## monoclinic hafnium oxide, substitutional C impurity at the O site paired with a substitutional Sn impurity at the Hf site, charge +1, spin 1/2, on the O site with 3 Hf at a mean 2.08 Å, about C1 symmetry, nucleus: O with 1 C at 1.41 Å and 2 Hf at 2.13 to 2.22 Å, 1.41 Å from the atom with the most spin
DD-PBE0 on HSE06 geometries results
remark: this charge is never the stable one
isotropic ¹⁷O hyperfine constant A_iso: -6.39 MHz
¹⁷O dipolar hyperfine coupling T (A∥ = a_iso + 2T): -13.2 MHz
N↑ − N↓ in the atom's Voronoi cell: 0.082 electrons

## alpha-alumina (R-3c), substitutional Ca impurity at the Al site paired with an O monovacancy, charge 0, spin 1/2, about C1 symmetry, nucleus: O with 4 Al at 1.85 to 1.98 Å, 1.96 Å from the atom with the most spin
DFT-HSE06 results
isotropic ¹⁷O hyperfine constant A_iso: -48.4 MHz
¹⁷O dipolar hyperfine coupling T (A∥ = a_iso + 2T): -6.99 MHz
quadrupolar coupling constant χ of oxygen-17: 2.63 MHz
electric field gradient asymmetry parameter: 0.50
N↑ − N↓ in the atom's Voronoi cell: 0.048 electrons
net s-electron spin within the atom's projector augmented-wave sphere: 0.005 electrons

## monoclinic zirconia (P2₁/c), substitutional Cd impurity at the Zr site, charge -1, spin 1/2, about C1 symmetry, nucleus: O with 3 Zr at 2.08 to 2.17 Å and 1 O at 2.39 Å, 2.39 Å from the atom with the most spin
r²SCAN on HSE06 geometries results
remark: this charge is never the stable one; in a test radical the isotropic part was over 25% off the all-electron value
isotropic ¹⁷O hyperfine constant A_iso: -41.2 MHz
¹⁷O dipolar hyperfine coupling T (A∥ = a_iso + 2T): -33.3 MHz